{"formula": "tetragonal Sc4Rh3Cu", "sg": "#123", "xc": "r²SCAN", "electronic density of states near the Fermi level (within about 0.2 eV) [states/eV per atom]": 0.381}
{"formula": "tetragonal CaZn2Si2", "sg": "#139", "xc": "GGA-PBEsol", "electronic density of states near the Fermi level (within about 0.2 eV) [states/eV per atom]": 0.203}
{"formula": "rhombohedral NdTlSe2", "sg": "#166", "xc": "PBEsol+SOC", "remark": "not the ground state", "electronic density of states near the Fermi level (within about 0.2 eV) [states/eV per atom]": 1.421, "maximum local spin moment [Bohr magnetons]": 2.910, "magnitude of the largest atomic orbital magnetic moment [Bohr magnetons]": 2.069}
{"formula": "orthorhombic Pt3Sb2(0 1 0) surface", "sg": "#72", "case": "film thickness 11.0 Å", "xc": "HSE", "electronic density of states near the Fermi level (within about 0.2 eV) [states/eV per atom]": 0.399}
{"formula": "AuCu", "sg": "I41/amd", "case": "(101) surface, 10.3 Å film", "xc": "HSE", "electronic density of states near the Fermi level (within about 0.2 eV) [states/eV per atom]": 0.237}
{"formula": "MoPtPd", "sg": "Imm2", "case": "(010) surface, 9.8 Å film", "xc": "HSE", "electronic density of states near the Fermi level (within about 0.2 eV) [states/eV per atom]": 0.569}
{"formula": "tetragonal RuCo4Al5(1 1 0) surface", "sg": "#123", "case": "film thickness 8.1 Å", "xc": "r²SCAN", "electronic density of states near the Fermi level (within about 0.2 eV) [states/eV per atom]": 0.697}
{"formula": "Pd4Au3", "case": "film with its surfaces parallel to the (001) planes, ~10 Å thick ({110} of the parent cubic lattice), outermost Pd replaced by Ni", "xc": "GGA-PBEsol", "electronic density of states near the Fermi level (within about 0.2 eV) [states/eV per atom]": 1.384, "spin polarisation in the vicinity of the Fermi level [%]": -70.54, "maximum local spin moment [Bohr magnetons]": 0.705}